First-principles data

Crystal; Space group; Functional; Result
cubic perovskite barium lead oxide; -; DFT-r2SCAN; "Im ε_inter at ħω = 0.5 eV 0.36; Im ε_inter at ħω = 0.75 eV 2.2; Im ε_inter at ħω = 1 eV 2.5; Im ε_inter at ħω = 1.25 eV 2.2; Im ε_inter at ħω = 1.5 eV 1.9; Im ε_inter at ħω = 2 eV 1.9"
Rh3GdB2; P6/mmm; DFT-r2SCAN; "Im ε_inter at ħω = 3 eV 14; Im ε_inter at ħω = 5 eV 7.5"
Zn3Mg; R-3m; DFT-r2SCAN; "average QTAIM atomic volume of Mg 6.8 Å³; average QTAIM atomic volume of Zn 18.9 Å³"
VK2RbO4; I-42m; r2SCAN + spin-orbit coupling; "magnitude of the valence-band spin splitting 0.00 meV; conduction band spin-splitting energy 0.00 meV"
In2Mg15La2; R-3m; DFT-r2SCAN; enthalpy of formation -0.1 eV/atom
Ti2Cr4Cu3Se12; C2/c; DFT-r2SCAN; "average QTAIM atomic volume of Cu 14.8 Å³; average QTAIM atomic volume of Cr 10.7 Å³; average QTAIM atomic volume of Ti 9.7 Å³; average QTAIM atomic volume of Se 26.7 Å³"
PaCaTl2S4; P2/m; r2SCAN+rVV10; cell volume per atom 26 Å3/atom
Ba2Sr6RhPd; Fm-3m; DFT-r2SCAN; enthalpy of formation -0.2 eV/atom